DFT results

Ge6SiC in R3m, -1% uniaxial strain along [0001]
functional: hybrid DFT (HSE06)
volume per atom: 19.6 Å^3/atom